DFT results

Within DFT (PBEsol), In-site Ni (NiIn) (site 1 of 2) in indium(III) antimonide-IV in Cmcm (1 in 12) is found to have a substitution energy of 0.68 eV.